An F atom (bonded to Ta; F-Ta 1.87 Å; one of 4 alike) of intact adsorbed TaF5 on OH-terminated α-cristobalite SiO2(101) bearing 4.9 single Si–OH groups per square nanometer (surface coverage 0.61 nm⁻²) was studied in PBEsol ΔSCF on r2SCAN+rVV10 geometries (remark: its lab check passed, but had no case like this), where its F 1s core ionization energy (relative to the vacuum level of the surface with no adsorbate, calibrated using one experimental peak) equals 691.54 eV.
Within PBEsol ΔSCF on r2SCAN+rVV10 geometries, an F atom (bonded to Si, and to Hf of the surface) of intact adsorbed SiF4 on a-HfO2 functionalized with OH at 6.7 groups/nm² (surface coverage 0.84 nm⁻²) (remark: its lab check passed, but had no case like this; one small patch, and a learned potential made the glass) is found to have a F 1s core ionization energy (relative to the vacuum level of the surface with no adsorbate, calibrated using one experimental peak) of 690.14 eV.